First-principles data

[LAK ΔSCF on r2SCAN geometries] indium zinc oxide (amorphous, 5 In per 1 Zn), nearest metal to an H on metal at an O vacancy holding two H (charge +2) (remark: not checked against measurements; a learned potential made the glass; some sites include a lasting rearrangement of the glass): 1σ spread of the In 3d core-level binding-energy shift over 4 sites where that atom is In = 0.23 eV
[r2SCAN ΔSCF] non-crystalline In–Ga–Zn oxide with [In]:[Ga]:[Zn] = 3:1:2, nearest metal to an H on metal at an O vacancy holding two H (charge +2) (remark: not checked against measurements; a learned potential made the glass; some sites include a lasting rearrangement of the glass): 1σ spread of the In 3d core-level binding-energy shift over 4 sites where that atom is In = 0.27 eV